Calculated properties

AsBaMn<sub>2</sub>N [I4mm, tetragonal] | r2SCAN | net magnetic moment μ 0.71 μ_B/atom